Q: What does r2SCAN+U give for AgMgCrF6 (space group P-31c, trigonal)?
A: The mean atomic spin moment of chromium including its induced spin density is 3 Bohr magnetons.

Task: estimate the r2SCAN meta-GGA result for BaCo4Sn6 (space group I-42m, tetragonal).
Answer: mean atomic spin moment of cobalt including its induced spin density 0.50 Bohr magnetons

Task: estimate the r2SCAN meta-GGA result for MnCr2TiO6 (space group R3).
Answer: mean atomic spin moment of manganese including its induced spin density 4.86 Bohr magnetons

Task: estimate the r2SCAN+U result for NaLiMoF6 (space group C2/c, monoclinic).
Answer: mean atomic spin moment of molybdenum including its induced spin density 2 Bohr magnetons

Q: What does r2SCAN+rVV10 give for Ag(BF4)2 (space group C2/m)?
A: The mean atomic spin moment of silver including its induced spin density is 1 Bohr magnetons.

Q: What does r2SCAN meta-GGA give for Ba2MnS3 (space group Pnma, orthorhombic)?
A: The mean atomic spin moment of manganese including its induced spin density is 4.92 Bohr magnetons.

Task: estimate the r2SCAN meta-GGA result for MnSiN2 (space group Pna2_1, orthorhombic).
Answer: mean atomic spin moment of manganese including its induced spin density 4.77 Bohr magnetons

Task: estimate the r2SCAN meta-GGA result for Na3FeO3 (space group P2_1/c, monoclinic).
Answer: mean atomic spin moment of iron including its induced spin density 4.78 Bohr magnetons